DFT results

We ran r2SCAN on NaTi2(AsO4)3 (R-3, no. 148) and found that its density is 3.53 g/cm³ and its cohesive energy is 5.05 eV/atom.

When Ba3FeW2O12 (C2/c, no. 15) is calculated with r2SCAN, the formation energy is -2.53 eV/atom.

When the (11-21) surface of CaPtSn (P-62m) is calculated with r2SCAN, the surface energy is 0.85 J/m2.

When wadeite-type Rb2HfSi3O9 is calculated with r2SCAN, the shear modulus is 49 GPa and the Young's modulus is 120 GPa.

When Ni3N (Cmmm) is calculated with the RPA on the rivals' mixture (on r2SCAN's orbitals), the energy above the rivals' mixture by the RPA is 166 meV per atom.

When PdIn7V7O28(SO4) (P1, no. 1) is calculated with PBEsol, the bulk modulus is 78 GPa.

We ran r2SCAN+rVV10 on V(O)^0 in Ba2HfSnO6 (Fm-3m, no. 225) and found that its change of the net moment by a vacancy is 0.00 μB.

We ran HSE06 on Ca3PbSnAs2Se2 (P-3m1, no. 164) and found that its calculated band gap is 0.65 eV.

We ran r2SCAN on Mg7VO8 (Fm-3m, no. 225) and found that its volume is 9.4 Å³/atom.

When TaCrB2 (Cmcm, no. 63) is calculated with r2SCAN, the formation energy is -0.65 eV/atom.

When the (213) surface of CuB2O4 (I-4) is calculated with r2SCAN+U (remark: may be polar), the surface energy is 1.10 J/m2.

We ran r2SCAN on ZrIrZn (Cmcm, no. 63) and found that its formation energy is -0.81 eV/atom.

We ran r2SCAN on Ta3SiB4 (P-6m2, no. 187) and found that its net magnetic moment is 0.00 μB/atom.

We ran r2SCAN on Cs2C14Te3 (P1, no. 1) and found that its formation energy is -0.20 eV/atom.

We ran G₀W₀@r2SCAN on Li2MgB4C4 (C2/c, no. 15) and found that its calculated band gap by G0W0 is 1.98 eV.

When the (0001) surface of TiTa3S6 (P63/mcm) is calculated with r2SCAN+rVV10, the surface energy is 1.15 J/m2.